Calculated properties

fluorite-type PtSn2(111) surface (Fm-3m, #225) (14.9 Å slab) was studied in WC, where its work function φ equals 3.98 eV.

Within GGA-PBE, B substituting for Si (6-fold site) in γ-Si3N4 (1 out of 12) (remark: doubtful) is found to have a calculated width of the largest electronic gap close to EF of 1.665 eV. When undoped Si3N4 (c (cubic), Fd-3m) is measured, the band gap is 4.8 eV.

Zr substituting for Y in elpasolite Rb2NaYF6 (Fm-3m, #225) (1 out of 4) was studied in PET-OMat-S (machine-learned potential), where its substitution energy equals 1.47 eV.

Zn2HfO4 (Fd-3m) was studied in HSE06@PBE, where its calculated band gap Eg equals 4.52 eV.

The (111) surface of Cu2O (Pn-3m) (4.9 Å film) was studied in SevenNet-l3i5 (machine-learned potential), where its surface energy γ equals 0.78 J/m^2.

The (010) surface of TiMoGe2 (P-6m2) (4.5 Å film) was studied in r²SCAN, where its N(E) within ~0.2 eV of EF equals 0.932 states/eV per atom.

Within GGA-PBEsol, Pt3Ni3Ge2Si (Pm, #6) is found to have a volume per atom of 13.3 A^3/atom.

Within revPBE, B2 CsCl(110) surface (11.5 Å slab) (remark: doubtful: it includes the strain energy of another functional's geometry) is found to have a surface energy γ of 0.05 J/m^2.